crystal  symmetry  method  remark  highest Γ-point phonon frequency [cm-1]
CrMgN2  No. 194  r²SCAN  without LO-TO splitting  807
RbCu3Se2  P-3m1  r2SCAN+rVV10  without LO-TO splitting  341
ordered CaSn0.5Ge0.5Se2  No. 10  r2SCAN+rVV10  has imaginary modes; without LO-TO splitting  224
Sc4Y3LaO12  No. 6  r²SCAN  without LO-TO splitting  667